DFT results

[r2SCAN+U] La4Co3RuO12 [P-1]: average partial charge on lanthanum by Bader partitioning = 2.16 e, average partial charge on cobalt by Bader partitioning = 1.45 e, average partial charge on ruthenium by Bader partitioning = 2.06 e, average partial charge on oxygen by Bader partitioning = -1.25 e